Simulation summary

At the r2SCAN ΔSCF on r2SCAN+rVV10 geometries level, a surface Cu atom (bonded to 8 Cu, and to C of the adsorbate; 0.1 Å above the adsorbate-free surface's top heavy atom) beside intact adsorbed acetylacetone (enol) on bare Cu(100) surface (adsorption density 0.99 nm⁻²) (remark: its lab check passed, but had no case like this) shows a Cu 2p3/2 BE (vs. E_F, one-point calibration to experiment) of 932.82 eV, a Cu 2p3/2 binding energy shift relative to the substrate peak of 0.01 eV, an initial-state contribution to the substrate-referenced copper 2p3/2 binding-energy shift of 0.14 eV and a relaxation contribution to the Cu 2p3/2 chemical shift with respect to the substrate peak of -0.13 eV.